Calculated properties

crystal & symmetry & case & method & formation enthalpy [eV] \\
\hline
Ca2TiO4 & Fddd & neutral Ca interstitial, 28-atom cell, from the pure elements & MACE-MPA-0 (machine-learned potential) & 2.02 \\